SnTi4Te8 in F-43m, No. 216 / DFT-PBEsol / lowest zone-center optical phonon frequency (negative if imaginary) 60.40 cm⁻¹